DFT results

With MACE-MPA-0 (machine-learned potential), we obtain for Sc3Nb3Rh4In6 (Amm2) (remark: without LO-TO splitting) a highest Γ-point phonon frequency of 203 1/cm. Calculations on Cu2GeO3 (Imm2) with MACE-MPA-0 (machine-learned potential) (remark: without LO-TO splitting) yield a highest Γ-point phonon frequency of 680 1/cm. Calculations on SnZnSSe (R3m) with GGA-PBEsol (remark: without LO-TO splitting) yield a highest Γ-point phonon frequency of 295 1/cm. With PET-MAD-S 1.6 (machine-learned potential), we obtain for B2 HfRu (Pm-3m) (-1.5% uniaxial strain along [111]) (remark: without LO-TO splitting) a highest Γ-point phonon frequency of 166 1/cm. With rVV10, we obtain for C8H7SbO2 (P21) (remark: without LO-TO splitting) a highest Γ-point phonon frequency of 3138 1/cm. Calculations on AgMnTe4Tl2 (I-42m) with PET-OMat-S (machine-learned potential) (remark: without LO-TO splitting) yield a highest Γ-point phonon frequency of 191 1/cm. With rVV10, we obtain for Al2Cu3ScSe6 (C2) (remark: without LO-TO splitting) a highest Γ-point phonon frequency of 333 1/cm. With GGA-PBEsol, we obtain for BiIn2FeO6 (R3) (remark: not the ground state; without LO-TO splitting) a highest Γ-point phonon frequency of 572 1/cm. With PET-OMat-S (machine-learned potential), we obtain for Co3Ni7 (C2/m) (remark: without LO-TO splitting) a highest Γ-point phonon frequency of 275 1/cm. With SG4, we obtain for AuCu3S2 (R32) (remark: without LO-TO splitting) a highest Γ-point phonon frequency of 397 1/cm. With GGA-PBEsol, we obtain for AlAuGeSe4 (I-4) (remark: without LO-TO splitting) a highest Γ-point phonon frequency of 351 1/cm. With PET-OMat-S (machine-learned potential), we obtain for Co3Zn (R-3m) (remark: without LO-TO splitting) a highest Γ-point phonon frequency of 275 1/cm. Calculations on BaSbTe2F (P21/c) with SevenNet-l3i5+D3(BJ) (machine-learned potential) (remark: without LO-TO splitting) yield a highest Γ-point phonon frequency of 249 1/cm. Calculations on GePbPd5 (P4/mmm) with r²SCAN (remark: without LO-TO splitting) yield a highest Γ-point phonon frequency of 235 1/cm. Calculations on Au3CsNa2Sb2 (R-3m) with WC (remark: without LO-TO splitting) yield a highest Γ-point phonon frequency of 195 1/cm. With GGA-PBEsol, we obtain for K2PdS2 (Cmc21) (remark: without LO-TO splitting) a highest Γ-point phonon frequency of 327 1/cm. With SevenNet-l3i5 (machine-learned potential), we obtain for RbSScSe (R3m) (remark: without LO-TO splitting) a highest Γ-point phonon frequency of 291 1/cm. With SevenNet-0 (machine-learned potential), we obtain for Ca3OTe2 (P-3m1) (remark: without LO-TO splitting) a highest Γ-point phonon frequency of 271 1/cm. With PET-OMAD-S (machine-learned potential), we obtain for GaN6Sc3Y2 (Pm) (remark: without LO-TO splitting) a highest Γ-point phonon frequency of 636 1/cm. Calculations on CaLa2O6Zr (R-3) with MACE-MPA-0 (machine-learned potential) (remark: without LO-TO splitting) yield a highest Γ-point phonon frequency of 630 1/cm. Calculations on Mg2Pd (Fm-3m) with GGA-PBEsol (remark: without LO-TO splitting) yield a highest Γ-point phonon frequency of 261 1/cm. Calculations on Hg3Zn4S3Te4 (R3m) with Stillinger-Weber (force field) (remark: without LO-TO splitting) yield a highest Γ-point phonon frequency of 429 1/cm. Calculations on CsCl-type AgSc with GGA-PBEsol (remark: without LO-TO splitting) yield a highest Γ-point phonon frequency of 168 1/cm. Calculations on CoSc5 (C2/m) with PET-OMat-S (machine-learned potential) (remark: without LO-TO splitting) yield a highest Γ-point phonon frequency of 235 1/cm.